{"compound": "Cu3Si5P8", "space_group": "P-4, #81", "method": "r2SCAN", "ρ [g/cc]": 3.38, "energy relative to competing phases [meV/atom]": 38, "cohesive energy of the solid [eV/atom]": 4.12, "DOS at the Fermi level [per eV per atom]": 0.40}
{"compound": "CsLiBe2Cl6", "space_group": "P1, #1", "method": "HSE06", "theoretical bandgap [eV]": 7.56}